Computed values

Task: estimate the r²SCAN+rVV10 result for the reaction Zn-O-H* + AlMe3 → Zn-O-AlMe2* + CH4 (next cycle's ligand exchange; following O-H* + ZnMe2 → O-ZnMe* + CH4 and then O-ZnMe* + H2O → O-Zn(OH)* + CH4; the grafted Zn is bonded to one O and one OH of the surface) on α-cristobalite SiO<sub>2</sub>(101) slab with 4.9 single Si–OH groups per square nanometer of surface (cell area 1.63 nm²) (remark: not checked against measurements; includes a rearrangement after desorption).
Answer: desorption energy of the gaseous product -0.10 eV